Computed values

Compound & Symmetry & System & Method & Remark & Result \\
\hline
Ti$_{5}$Te$_{4}$ & No. 87 & - & MVS & - & density of states within about 0.2 eV of the Fermi level 0.698 states/eV per atom \\
Si$_{2}$C$_{3}$ & No. 44 & - & optB88-vdW & - & density of states within about 0.2 eV of the Fermi level 0.132 states/eV per atom \\
LiYbCd & No. 187 & -3% axial strain in the [11$\bar{2}$0] direction & DFT (r2SCAN) & - & density of states within about 0.2 eV of the Fermi level 0.669 states/eV per atom; energy relative to the unstrained cell 2.822 meV/atom; uniaxial stress, positive in tension -1.006 GPa \\
Hf$_{2}$VSi$_{2}$ & No. 127 & - & SCAN+rVV10 & - & density of states within about 0.2 eV of the Fermi level 0.461 states/eV per atom \\
PtCo$_{3}$Al$_{4}$ & No. 123 & - & DFT (PBEsol) & - & density of states within about 0.2 eV of the Fermi level 0.338 states/eV per atom \\
Pd3Si & Pm-3m & - & rev-vdW-DF2 & - & density of states within about 0.2 eV of the Fermi level 0.291 states/eV per atom; mean Fermi velocity 2.287 10⁵ m/s; shear modulus (Hill average) 66.08 GPa; Young's modulus (Hill average) 177.6 GPa; elastic constant C11 250.6 GPa; elastic constant C12 159.0 GPa \\
AlB2-type TaB$_{2}$ & - & +3% equibiaxial strain in (10$\bar{1}$0) & DFT (r2SCAN) & - & density of states within about 0.2 eV of the Fermi level 0.346 states/eV per atom; mean Fermi velocity 8.613 10⁵ m/s; energy relative to the unstrained cell 30.35 meV/atom; mean in-plane stress, positive in tension 16.86 GPa \\
MnNiSn4 & P4/mmm & - & DFT (LDA) & not the ground state & density of states within about 0.2 eV of the Fermi level 0.535 states/eV per atom; spin polarisation near the Fermi level -2.92 %; largest spin moment on one atom 3.103 μB \\